{"compound": "AgCl4F2FrSn", "space_group": "#5", "method": "HSE06 hybrid DFT", "remark": "doubtful: the cell and its end members may not have kept one structure", "alloy formation enthalpy from the P312 parent compounds FrAgSnF6 and FrAgSnCl6 [meV per atom]": -18.36}